DFT results

- tetragonal K$_2$CaNpF$_8$ (space group I$\bar{4}$m2, No. 119): r²SCAN shifted to the HSE06 gap zero-frequency electronic refractive index 1.49, ion-clamped dielectric constant 2.21, refractive index at 589 nm 1.49, birefringence Δn at long wavelengths 0.001, double refraction for 589 nm light 0.001, Abbe number 83